First-principles data

RPBE on rescaled r2SCAN geometries predicts that one fluorine atom captured by a single vacancy in V (space group Im-3m) (remark: not checked against measurements; run without spin, though r2SCAN would give the crystal moments) has a log₁₀ cv for 50% F trapping at 100 °C (cv in vacancies per host atom) of -19.3, a log₁₀ cv for 50% F trapping at 400 °C (cv in vacancies per host atom) of -10.9 and a log₁₀ cv for 50% F trapping at 800 °C (cv in vacancies per host atom) of -7.0.